1. rutile WO2 (P42/mnm): LAK (remark: doubtful) electronic density of states near the Fermi level (within about 0.4 eV) 0.283 states/eV per atom
2. hexagonal ZrFe₆Si₅Ge (P6̄m2, no. 187): TPSS (remark: not the ground state; doubtful: it includes the strain energy of another functional's geometry) mixing enthalpy with respect to P6/mmm ZrFe₆Ge₆ and P6/mmm ZrFe₆Si₆ 6.977 meV/atom
3. Li4Cd2SiGeO8 (Pm), neutral Cd vacancy (site 1 of 2), 32-atom cell, from the pure elements: r2SCAN+D3(BJ)-ATM (remark: doubtful: it includes the strain energy of another functional's geometry) energy of formation 6.0 eV
4. TaNb3C4 (P-6m2), neutral Ta vacancy, 32-atom cell, from the pure elements: PET-OMat-S (machine-learned potential) energy of formation 4.2 eV
5. ilmenite ZnSnO₃ (0001), 4.7 Å thick film: PBE+D3 electron affinity (EA) 3.8 eV
6. monoclinic NiTi (010), 11.9 Å thick film: PBEsol average nearest-neighbor distance 2.450 angstrom, height difference between the highest and lowest nuclei in the film 9.792 angstrom, minimum interatomic distance 2.421 angstrom
7. trigonal TaNb₂C₃ (101̄0) (P3̄m1, no. 164), 10.9 Å thick film: r2SCAN+rVV10 electronic density of states near the Fermi level (within about 0.2 eV) 0.348 states/eV per atom
8. monoclinic LuTaO₄ (010) (Pc, no. 7), 10.1 Å thick film: revPBE ionization potential (IP) 7.1 eV